Computed values

Task: estimate the r2SCAN result for CrNi$_{2}$S$_{4}$ (P$\bar{1}$, No. 2) (remark: not the ground state; doubtful: it includes the strain energy of another functional's geometry).
Answer: formation energy per atom -0.6 eV atom⁻¹

Task: estimate the r²SCAN+rVV10 result for CaPd$_{3}$Si$_{2}$ (P6/mmm, No. 191) (remark: doubtful: it includes the strain energy of another functional's geometry).
Answer: formation energy per atom -0.7 eV atom⁻¹

Q: What does r2SCAN give for Sn$_{3}$In$_{2}$Se$_{6}$ (P$\bar{3}$1m, No. 162)?
A: The formation energy per atom is -0.5 eV atom⁻¹.

Q: What does LDA give for Pt$_{2}$SeO (P4/mmm, No. 123) (remark: doubtful: it includes the strain energy of another functional's geometry)?
A: The formation energy per atom is 0.3 eV atom⁻¹.

Q: What does SOGGA11 give for La$_{2}$Co$_{2}$PbGe$_{3}$Si$_{2}$ (Iba2, No. 45) (remark: doubtful: it includes the strain energy of another functional's geometry)?
A: The formation energy per atom is -0.6 eV atom⁻¹.

Task: estimate the r2SCAN result for Sn$_{2}$CdZnSe$_{4}$ (I$\bar{4}$2m, No. 121).
Answer: formation energy per atom -0.4 eV atom⁻¹

Q: What does PET-MAD-S 1.6 (machine-learned potential) give for YLuSb (P4/nmm, No. 129)?
A: The formation energy per atom is -0.9 eV atom⁻¹.

Q: What does PBEsol give for Au3Ag4Pd2In3 (P3m1)?
A: The formation energy per atom is -0.1 eV atom⁻¹.